## Fe2Cu10Sb4S13 (No. 121)
r²SCAN results
per-atom electron population of the occupied Sb(5p) states: 2.6
per-atom electron population of the occupied S(3p) states: 4.8
band center ε_3p − E_VBM of occupied S states: -4.13 eV

## Cd2CaBr6 (No. 12)
r2SCAN+rVV10 results
per-atom electron population of the occupied Cd(4d) states: 10
band center ε_4d − E_VBM of occupied Cd states: -6.95 eV
per-atom electron population of the occupied Br(4p) states: 5.6
band center ε_4p − E_VBM of occupied Br states: -1.31 eV

## RbCaLaBr6 (P-31c)
r2SCAN+rVV10 results
per-atom electron population of the occupied Rb(4p) states: 6.0
band center ε_4p − E_VBM of occupied Rb states: -8.68 eV
per-atom electron population of the occupied La(5d) states: 1.6
per-atom electron population of the occupied La(4f) states: 0.2
band center ε_4f − E_VBM of occupied La states: -0.48 eV
per-atom electron population of the occupied Br(4p) states: 5.6

## UTl2LiCl6 (No. 14)
r2SCAN+U results
per-atom electron population of the occupied Tl(6s) states: 2.0
band center ε_6s − E_VBM of occupied Tl states: -5.29 eV
per-atom electron population of the occupied Tl(6p) states: 0.6
per-atom electron population of the occupied U(6d) states: 1.7
per-atom electron population of the occupied U(5f) states: 3.2
band center ε_5f − E_VBM of occupied U states: -0.09 eV